{"formula": "amorphous Cu50Zr50 with one added B atom", "case": "relaxed from the largest voids, site-averaged", "xc": "DFT (r2SCAN)", "remark": "this method missed its lab check; a learned potential made the glass; single hops understate the barrier to diffusion", "lowest single-hop migration barrier [eV]": 0.81}
{"formula": "amorphous W39Si23N38 with one added Re atom", "case": "relaxed from the largest voids, site-averaged", "xc": "PBEsol on r2SCAN geometries", "remark": "the same calculation in r2SCAN missed its lab check; a learned potential made the glass; the glass settled further at some sites; single hops understate the barrier to diffusion", "lowest single-hop migration barrier [eV]": 1.59, "insertion energy at the transition state of the easiest hop, with respect to bulk Re [eV]": 2.13}
{"formula": "amorphous Cu50Zr50 with one added W atom", "case": "relaxed from the largest voids, site-averaged", "xc": "RPBE on r2SCAN geometries", "remark": "the same calculation in r2SCAN missed its lab check; a learned potential made the glass; other atoms move most in some hops; single hops understate the barrier to diffusion", "lowest single-hop migration barrier [eV]": 0.85}
{"formula": "amorphous W39Si23N38 with one added Sn atom", "case": "relaxed from the largest voids, site-averaged", "xc": "PBEsol on r2SCAN geometries", "remark": "the same calculation in r2SCAN missed its lab check; a learned potential made the glass; other atoms move most in some hops; the glass settled further at some sites; single hops understate the barrier to diffusion", "lowest single-hop migration barrier [eV]": 2.43}
{"formula": "amorphous Ti38B25N37 with one added B atom", "case": "relaxed from the largest voids, site-averaged", "xc": "RPBE on r2SCAN geometries", "remark": "the same calculation in r2SCAN missed its lab check; a learned potential made the glass; single hops understate the barrier to diffusion", "lowest single-hop migration barrier [eV]": 0.98, "insertion energy at the transition state of the easiest hop, with respect to bulk B [eV]": 1.38}
{"formula": "an extra Sn atom in amorphous Hf41Si11N48", "case": "relaxed from the largest voids, mean over sites", "xc": "PBEsol on r2SCAN geometries", "remark": "the same calculation in r2SCAN missed its lab check; a learned potential made the glass; other atoms move most in some hops; single hops understate the barrier to diffusion", "lowest single-hop migration barrier [eV]": 1.22, "insertion energy at the transition state of the easiest hop, with respect to bulk Sn [eV]": 2.39}
{"formula": "amorphous W4N with one added In atom", "case": "relaxed from the largest voids, site-averaged", "xc": "PBEsol on r2SCAN geometries", "remark": "the same calculation in r2SCAN missed its lab check; a learned potential made the glass; a lower path may be missing; other atoms move most in some hops; single hops understate the barrier to diffusion", "lowest single-hop migration barrier [eV]": 2.65}
{"formula": "an extra Zr atom in amorphous Pd80Si20", "case": "relaxed from the largest voids, mean over sites", "xc": "RPBE on r2SCAN geometries", "remark": "the same calculation in r2SCAN missed its lab check; a learned potential made the glass; other atoms move most in some hops; single hops understate the barrier to diffusion", "lowest single-hop migration barrier [eV]": 0.79}
{"formula": "amorphous Ru80P20 with one added Be atom", "case": "relaxed from the largest voids, site-averaged", "xc": "PBEsol on r2SCAN geometries", "remark": "the same calculation in r2SCAN missed its lab check; a learned potential made the glass; single hops understate the barrier to diffusion", "lowest single-hop migration barrier [eV]": 1.23}
{"formula": "an extra Zr atom in amorphous Cu50Ta50", "case": "relaxed from the largest voids, mean over sites", "xc": "RPBE on r2SCAN geometries", "remark": "the same calculation in r2SCAN missed its lab check; a learned potential made the glass; other atoms move most in some hops; single hops understate the barrier to diffusion", "lowest single-hop migration barrier [eV]": 1.28}
{"formula": "amorphous W64B20N16 with one added Ag atom", "case": "relaxed from the largest voids, site-averaged", "xc": "RPBE on r2SCAN geometries", "remark": "the same calculation in r2SCAN missed its lab check; a learned potential made the glass; the glass settled further at some sites; other atoms move most in some hops; single hops understate the barrier to diffusion", "lowest single-hop migration barrier [eV]": 2.27, "insertion energy at the transition state of the easiest hop, with respect to bulk Ag [eV]": 4.26}
{"formula": "amorphous NbN with one added Zr atom", "case": "relaxed from the largest voids, site-averaged", "xc": "PBEsol on r2SCAN geometries", "remark": "the same calculation in r2SCAN missed its lab check; a learned potential made the glass; other atoms move most in some hops; single hops understate the barrier to diffusion", "lowest single-hop migration barrier [eV]": 1.94}